Calculated properties

| crystal | space group | method | mean distance from Zr to its 6 nearest neighbours [Å] | mean distance from Sn to its 6 nearest neighbours [Å] |
|---|---|---|---|---|
| ZrSnTi2Te8 | C2/m | r2SCAN+D3(BJ) | 2.891 | 2.940 |